Q: What does DFT-r2SCAN give for PdAsN in P2_13, cubic (remark: doubtful)?
A: The E_mix (ref. PdN2 and PdAs2, both Pa-3) is 138.1 meV atom⁻¹.